Calculated properties

tetragonal MgPt2Ga (space group I4/mmm, no. 139) by r²SCAN => reflectance (450 nm) 48 %, reflectance (550 nm) 49 %, reflectance (633 nm) 61 %, reflectance (650 nm) 62 %